compound & space group & case & method & remark & result \\
\hline
PtNi$_{3}$SiGe$_{3}$ & No. 6 & -3% equibiaxial strain in (001) & DFT-PBEsol & - & density of states within about 0.2 eV of the Fermi level 0.351 states/eV per atom; energy relative to the unstrained cell 21.98 meV/atom; mean in-plane stress, positive in tension -8.410 GPa \\
Ba2HfRuO6 & P4/mmm & - & DFT-PBEsol & not the ground state & density of states within about 0.2 eV of the Fermi level 0.392 states/eV per atom; spin polarisation near the Fermi level 7.54 %; largest spin moment on one atom 0.934 μB \\
Cr$_{6}$BSnSi & No. 174 & - & DFT (r2SCAN) & - & density of states within about 0.2 eV of the Fermi level 0.792 states/eV per atom \\
CoPdGe2 & Pmn21 & +1.5% uniaxial strain along [100] & DFT-PBE & - & density of states within about 0.2 eV of the Fermi level 0.357 states/eV per atom \\
MnFePtCo5 & Pmmm & -1.2% uniaxial strain along [001] & DFT (LDA) & - & density of states within about 0.2 eV of the Fermi level 1.784 states/eV per atom; spin polarisation near the Fermi level 21.12 %; largest spin moment on one atom 2.361 μB \\
alpha-SnO & P4/nmm & -1.5% biaxial strain in the (001) plane & PBEsol+D3(BJ) & - & density of states within about 0.2 eV of the Fermi level 0.063 states/eV per atom \\
TaWMoP$_{3}$ & No. 8 & -2% equibiaxial strain in (100) & DFT (LDA) & - & density of states within about 0.2 eV of the Fermi level 0.479 states/eV per atom \\
Zr2SiGe & Pmn21 & -3% biaxial strain in the (001) plane & AM05 & - & density of states within about 0.2 eV of the Fermi level 0.271 states/eV per atom \\
Hf$_{2}$ZrSe$_{4}$Te$_{2}$ & No. 156 & - & optB88-vdW & - & density of states within about 0.2 eV of the Fermi level 0.191 states/eV per atom \\
BaMnCoAs$_{2}$ & No. 119 & - & vdW-DF-C09 & doubtful & density of states within about 0.2 eV of the Fermi level 0.747 states/eV per atom; spin polarisation near the Fermi level -0.23 %; largest spin moment on one atom 2.403 μB \\
Mg$_{2}$SbSe$_{2}$ & No. 194 & - & r²SCAN+D4 & doubtful & density of states within about 0.2 eV of the Fermi level 0.722 states/eV per atom \\
WS$_{3}$ (tungsten trisulfide) & No. 221 & - & DFT-PBEsol & - & density of states within about 0.2 eV of the Fermi level 0.624 states/eV per atom \\
NbMoN$_{2}$Br$_{2}$ & No. 187 & - & DFT-PBEsol & - & density of states within about 0.2 eV of the Fermi level 0.891 states/eV per atom \\
SbBN$_{2}$ & No. 187 & - & rev-vdW-DF2 & - & density of states within about 0.2 eV of the Fermi level 0.422 states/eV per atom \\
ZrPtSe$_{4}$ & No. 164 & -3% uniaxial deformation along [11$\bar{2}$0] & PBE+D3(BJ) & - & density of states within about 0.2 eV of the Fermi level 0.178 states/eV per atom; energy relative to the unstrained cell 7.443 meV/atom; uniaxial stress, positive in tension -3.566 GPa \\
Ti2AlC MAX phase & P63/mmc & at 9 GPa & LDA (VWN) & - & density of states within about 0.2 eV of the Fermi level 0.349 states/eV per atom \\
Mo$_{2}$Co$_{3}$Ni$_{3}$ & No. 99 & - & DFT-PBE & - & density of states within about 0.2 eV of the Fermi level 1.200 states/eV per atom \\
Ti$_{2}$SiGe & No. 12 & - & DFT (LDA) & - & density of states within about 0.2 eV of the Fermi level 0.621 states/eV per atom; mean Fermi velocity 3.461 10⁵ m/s \\
NiCu$_{2}$Al & No. 10 & -0.5% equibiaxial strain in (001) & DFT-PBE & - & density of states within about 0.2 eV of the Fermi level 0.451 states/eV per atom; mean Fermi velocity 5.351 10⁵ m/s; energy relative to the unstrained cell 0.672 meV/atom \\
HfVS$_{4}$ & No. 164 & -1.2% equibiaxial strain in (0001) & rev-vdW-DF2 & doubtful & density of states within about 0.2 eV of the Fermi level 0.258 states/eV per atom; spin polarisation near the Fermi level 70.49 %; largest spin moment on one atom 1.047 μB; energy relative to the unstrained cell 3.179 meV/atom \\
NbS$_{2}$ (niobium disulfide) & - & atomically thin sheet & DFT (LDA) & - & density of states within about 0.2 eV of the Fermi level 0.829 states/eV per atom \\
A7 antimony & - & -2% equibiaxial strain in (0001) & PBEsol+D3(BJ) & doubtful & density of states within about 0.2 eV of the Fermi level 0.162 states/eV per atom \\
TaWO$_{4}$ & No. 65 & under 5 GPa & LAK & - & density of states within about 0.2 eV of the Fermi level 0.469 states/eV per atom \\
SrCuP & No. 194 & - & DFT (LDA) & doubtful & density of states within about 0.2 eV of the Fermi level 0.109 states/eV per atom \\
Cu (copper) & No. 225 & +0.8% uniaxial deformation along [111] & DFT (LDA) & - & density of states within about 0.2 eV of the Fermi level 0.287 states/eV per atom; mean Fermi velocity 11.20 10⁵ m/s; energy relative to the unstrained cell 0.377 meV/atom; uniaxial stress, positive in tension 1.688 GPa \\
ScNi5 & P6/mmm & -0.8% uniaxial strain along [0001] & DFT-PBEsol & - & density of states within about 0.2 eV of the Fermi level 0.971 states/eV per atom; spin polarisation near the Fermi level -32.50 %; largest spin moment on one atom 0.389 μB \\
Ni$_{3}$Au$_{3}$Sn$_{2}$ & No. 166 & - & DFT-PBEsol & - & density of states within about 0.2 eV of the Fermi level 0.458 states/eV per atom \\
CuCdGaO$_{3}$ & No. 156 & - & r²SCAN+D4 & doubtful: the average over energy may be far from the value at the Fermi level itself, and can even change the other way & density of states within about 0.2 eV of the Fermi level 0.610 states/eV per atom \\
TaHfC$_{2}$ & No. 187 & - & SCAN & - & density of states within about 0.2 eV of the Fermi level 0.267 states/eV per atom; mean Fermi velocity 6.478 10⁵ m/s \\
TiTaAl2 & P4/mmm & - & DFT-PBE & - & density of states within about 0.2 eV of the Fermi level 0.687 states/eV per atom; Drude plasma energy (mean over directions) 5.041 eV; Drude plasma energy (in the basal plane) 4.998 eV; Drude plasma energy (along c) 5.126 eV; resistivity times mean free path, ρλ (mean over directions) 10.19 10⁻¹⁶ Ω m²; resistivity times mean free path, ρλ (in the basal plane) 9.905 10⁻¹⁶ Ω m² \\
SnHfSSe3 & Pm & - & rev-vdW-DF2 & doubtful & density of states within about 0.2 eV of the Fermi level 0.168 states/eV per atom \\
CuS (copper(II) sulfide) & No. 131 & - & DFT (LDA) & - & density of states within about 0.2 eV of the Fermi level 0.359 states/eV per atom; mean Fermi velocity 6.715 10⁵ m/s \\